First-principles data

Formula & Space group & System & Method & Remark & Result \\
\hline
zinc-blende GeSi & F-43m & Er on Si's site, ordered model, charge +1, Er relaxed off the site, no free-carrier scattering, 1e20 defects/cm³ & HSE06 (partly with r2SCAN force constants) + T-matrix and Boltzmann transport & the same calculation in r2SCAN missed its lab check on dopants that give free carriers; rough, as its electronic state depends on the k-points; the real, disordered material conducts heat much less well & lattice thermal conductivity at 200 K 34.7 W/(m K); lattice thermal conductivity at 400 K 22.0 W/(m K); lattice thermal conductivity at 600 K 17.6 W/(m K) \\
OH-terminated α-cristobalite SiO$_2$(101), 4.9 single SiOH/nm² & - & reaction O-AlMeCl* + H2O + H2O → O-AlCl(OH)* + CH4 + H2O (co-reactant's ligand exchange; following O-H* + AlMe2Cl → O-AlMeCl* + CH4; the grafted Al is bonded to one O and one OH of the surface), lateral cell area of 1.63 nm² & RPBE//r2SCAN+rVV10 & not checked against measurements & co-adsorption energy of both molecules before reaction (negative if bound) -1.11 eV; reaction energy (from the separated reactants to the separated products) -0.63 eV; reaction energy (from the separated reactants to the separated products, at the best site found) -1.50 eV; reaction energy (from the separated reactants to the adsorbed products, before desorption) -1.84 eV; desorption energy of both gaseous products 1.21 eV \\
bare W(110) & - & C atom (in C6H15NSi; bonded to H, N and 2 C; one of 2 alike) of reacted SiH3(NiPr2) (split into C6H16NSi (on W) and H (on W)), coverage 0.88 per nm² & RPBE ΔSCF on r2SCAN+rVV10 geometries & not checked against measurements; other products may be lower & core-level C 1s binding-energy shift (relative to C bonded to H, N and 2 C in gaseous SiH3(NiPr2), after adding the adsorbate-free surface's work function) -0.89 eV \\
ZnEt2 adsorbed on fluorinated wurtzite ZnO(10-10), with 11.9 F per nm² & - & molecular adsorption, coverage 0.50 nm⁻² & HSE06-D3//r2SCAN+rVV10 & not checked against measurements; the surface is metastable, as it has a lower form; a bond of the surface opens & adsorption energy (negative if bound) -1.02 eV \\
amorphous oxide with a metal composition of In:Ga:Zn = 2:1:1 & - & O atom (bonded to 4 In; 3.60 Å from the defect) at interstitial H (charge +1; as a hydroxyl; nearest metals Zn at 2.5 Å, In at 2.5 Å, In at 2.6 Å, Ga at 2.7 Å and In at 3.1 Å) & LAK on r2SCAN geometries & such values missed their lab check; a learned potential made the glass; the sign means little, as η is near 1 & quadrupole coupling C_Q of ¹⁷O -2.25 MHz \\
amorphous Si$_3$N$_4$, surface groups: 4.3 NH$_2$/nm² + 4.3 NH/nm² & - & reaction [C2H3O2]* + Ru(EtCp)(dmpd) → dmpd* + [C2H3O2]Ru(EtCp) (Ru(EtCp)(dmpd) = (2,4-dimethylpentadienyl)(ethylcyclopentadienyl)ruthenium) at a full inhibitor layer of acetic acid (bound by AcOH + NH2* → C2H3O2* + NH3; 4.3 per nm²), A = 1.16 nm², P = 10 Pa & transition-state theory on ωB97M-V//r2SCAN+rVV10 & not checked against measurements; from a constrained structure, not a true saddle; its edge-sharing tetrahedra may be unusually reactive; one patch of a glass that a learned potential made; the final products' energy is unknown; the slab has a lower form; with estimated vibrations & log10 of the net rate per site in s⁻¹, ignoring competing reactions (150 °C) -54.1; log10 of the net rate per site in s⁻¹, ignoring competing reactions (250 °C) -43.9; log10 of the net rate per site in s⁻¹, ignoring competing reactions (350 °C) -36.9 \\
gas-phase reaction Co(CO)2(NO)(thf) → Co(CO)2(NO) + THF & - & thf: tetrahydrofuran & PBE0-D3(BJ) & - & Co-O distance to the leaving ligand in the reactant 2.108 Å; total Wiberg-Mayer bond order to the leaving ligand 0.14; relaxed force constant of the bond that breaks 76 N/m; Bader charge on the leaving ligand in the reactant 0.06 e; electronic dissociation energy to unrelaxed fragments 82 kJ/mol \\
Ir & Fm$\bar{3}$m & randomly distributed substitutional P on Ir sites, 12.0 for every 100 atomic sites of the perfect crystal & r2SCAN on PBEsol geometries & many defects may have changed form on relaxing; not fully relaxed & rough share of the projected density of states at the Fermi level (on Ir) 99 %; rough share of the projected density of states at the Fermi level (on P) 1 % \\
cyclo[C(CHC)CCCHCH](ads) → CCHCHC(C)CHC(ads) on Ru(0001) & - & - & rev-vdW-DF2 & - & C-C distance in the transition state (breaking bond) 1.97 Å; magnitude of the transition state's imaginary frequency (rigid slab) 235 cm-1; net Bader charge on the adsorbate in the transition state -1.20 e; zero-point correction to the forward barrier -0.08 eV \\
a-InGaZnO$_4$ at a low density of 4.75 g/cm³ & - & O atom (bonded to 1 In, 1 Ga and 1 Zn; 2.64 Å from the defect) at an O vacancy holding one H (charge +1; as H on metal; the missing O was bonded to 2 Ga and 1 Zn; nearest metals Zn at 2.0 Å, Ga at 2.5 Å, Ga at 3.3 Å, In at 3.6 Å and In at 3.7 Å) & DFT-r2SCAN & such values missed their lab check; a learned potential made the glass; includes a lasting rearrangement of the glass & quadrupole coupling C_Q of ¹⁷O 5.40 MHz; field-gradient asymmetry η 0.81 \\
CNCNC adsorbed on Ni(111) & - & - & rev-vdW-DF2 & - & net Bader charge on the adsorbate -1.15 e; work function change on adsorption (one adsorbate per 0.85 nm²) 0.35 eV; highest harmonic wavenumber of the adsorbate 1268 cm-1 \\
TiAlN$_2$ & I4$_1$/amd & interstitial hydrogen atom, at 1 bar H$_2$, assuming no compound formation & PBEsol on rescaled r2SCAN geometries & not checked against measurements & log10 of the solubility in H atoms per host atom (100 °C) -35.9; log10 of the solubility in H atoms per host atom (400 °C) -21.4; log10 of the solubility in H atoms per host atom (800 °C) -14.6 \\
electron-attachment-induced cleavage of vapor-phase MoHF$_2$ into neutral MoHF and the atomic fluorine anion & - & - & r2SCAN-D4//ωB97X-D3(BJ) & not checked against measurements & thermochemical threshold energy at 0 K 2.08 eV \\
gaseous CH2Ph & - & name: benzyl radical & ωB97X-D3(BJ) & - & Hirshfeld charge on the CH2 group 0.01 e; Hirshfeld charge on the C atom that bears no H -0.03 e; least positive Hirshfeld charge on one CH group 0.00 e; most positive Hirshfeld charge on one CH group 0.01 e; Hirshfeld spin population on the CH2 group 0.62; Hirshfeld spin population on the C atom that bears no H -0.03 \\
*CH$_3$C(C)CH$_3$ → *CH$_3$C(C)CH$_2$ + *H on the Al/Co-terminated CoAl(110) facet & - & - & RPBE//rev-vdW-DF2 & - & activation barrier from the adsorbed reactant 1.16 eV \\
monoclinic HfO$_2$ & P2$_1$/c & nitrogen substitutional on oxygen neighboring an interstitial hydrogen atom, charge -1, spin 1/2, on the O site with 3 Hf at a mean 2.08 Å, about C1 symmetry, nucleus: Hf with 7 O at 2.06 to 2.24 Å, 3.38 Å from the atom with the most spin & PBEsol on HSE06 geometries & this charge is never the stable one & net spin on the atom (in its Voronoi cell) 0.038 electrons \\
Cu2O(100) with 5.6 bridging OH per nm² (a model of copper's native oxide) & - & bis(ethylcyclopentadienyl)ruthenium adsorbed on a full inhibitor layer of butylphosphonic acid (bound by BuPO3H2 + OH* → PC4H10O3* + H2O; 5.6 per nm²), 1.43 nm² cell, gas at 10 Pa & transition-state theory on HSE06-D3(BJ)//r2SCAN+rVV10 & not checked against measurements; crowded by its periodic images; with estimated vibrations & log10 of the equilibrium fractional coverage by the intact molecule, ignoring reactions (250 °C) -10.2 \\
RuSi & Pm$\bar{3}$m & freestanding 0.44-nm-thick (100)-oriented thin film, 3-atomic-layer slab, Si termination on both surfaces, 300 K, current ∥ [011] & PBEsol on rescaled r2SCAN geometries & not checked against measurements & ballistic conductance per width 5.09 G₀/nm; ballistic conductance per cross-sectional area 0.903 ×10¹⁵ S/m²; ratio to the bulk's ballistic conductance per area 2.00; ratio to the bulk's conductivity (at the same constant relaxation time) 1.22 \\
gas-phase dissociation Zr(MeCp)2Me(OMe) → Zr(MeCp)Me(OMe) + MeCp & - & - & r2SCAN-D4//ωB97X-D3(BJ) & not checked against measurements & bond dissociation energy at 0 K 3.69 eV \\
the reaction AlH(CH3)2F* → AlH(CH3)2* + F* on Al/Rh-terminated RhAl(110) & - & - & RPBE//rev-vdW-DF2 & this method puts whole depositions too far uphill; a pose with a barely broken bond is lower; a bond is so stretched that an adsorbate may be little more than its pieces & reaction energy (each species adsorbed separately) 0.40 eV \\
aqueous-phase ligand exchange [Ni(NO$_3$)$_2$(H$_2$O)$_4$] + NO$_3$⁻ ⇌ [Ni(NO$_3$)$_3$(H$_2$O)$_3$]⁻ + H$_2$O & - & ligand, in any protonation state: nitrate & r2SCAN-D4/SMD//B3LYP-D4 with no outer waters & the same calculation in ωB97M-V/SMD missed its lab check; the method's mean absolute error on like measurements is 8.8 log units & log10 of the binding constant at 25 °C 0.6 \\
γ''-NbNi$_3$ & - & structure optimized with r2SCAN & r2SCAN + Boltzmann transport with a constant mean free path & this method missed its lab check & apparent carrier density from the size of the mean Hall coefficient at 295 K 6.79 ×10²² cm⁻³; Hall mobility at 295 K per nm of mean free path 0.686 cm²/(V s) \\
amorphous oxide with a metal composition of In:Ga:Zn = 3:1:2 & - & In atom (neighbours O at 2.08, 2.12, 2.15, 2.16 and 2.24 Å; nearest metal Zn at 3.17 Å; 2.75 Å from the defect) at interstitial H (charge 0; as H on metal; nearest metals Zn at 1.8 Å, In at 2.3 Å, In at 2.8 Å, Zn at 3.0 Å and Ga at 3.1 Å) & LAK on r2SCAN geometries & a learned potential made the glass; the structure isn't a minimum in HSE06; the isotropic part lacks core polarization; this form is never the stable one in HSE06 & isotropic ¹¹⁵In hyperfine coupling -73.6 MHz; principal ¹¹⁵In hyperfine value (smallest in size) -71.6 MHz; principal ¹¹⁵In hyperfine value (middle in size) -72.4 MHz; principal ¹¹⁵In hyperfine value (largest in size) -76.8 MHz \\
MoS$_2$ monolayer after replacement of 0.7 S/nm² with 2 O per S & - & A = 1.40 nm² per surface cell & r2SCAN+rVV10 & - & number of broken back bonds in the cell 0.0 \\